crystal; case; theory; V 3d character of the orbital vacated on vertical ionization [%]; Cl 3p character of the orbital vacated on vertical ionization [%]; contribution from outside the free atoms' occupied shells to the orbital emptied by vertical ionisation [%]; rms radius of the hole orbital for vertical ionization [Å]
gaseous VCl3(OtBu); name: (tert-butoxo)trichlorovanadium; ωB97M-V//ωB97X-D3(BJ); 68; 23; 4; 1.4